ScAlCO (P6<sub>3</sub>mc)
functional: a fit to the RPA's screening (on r2SCAN's bands)
screening parameter: 1.39 Å⁻¹

YAu2Si2 (I4/mmm)
functional: PBEsol
bulk modulus K: 131 GPa

Fe<sub>3</sub>Co<sub>4</sub>Ga (P4/mmm), (100) slab
functional: r2SCAN
remark: on the FeCo side of (100), next to Co and Fe
E<sub>a</sub>(H<sub>2</sub>O* dissociation, r2SCAN): 0.49 eV
r²SCAN transition state energy for dissociative chemisorption of H<sub>2</sub>O: -0.01 eV
E<sub>FS</sub>(H<sub>2</sub>O dissociation, adjacent fragments, r²SCAN): -1.56 eV

ZnPSeS<sub>2</sub> (C2/m)
functional: HSE06+D3
average volume per atom: 20.0 Å3/atom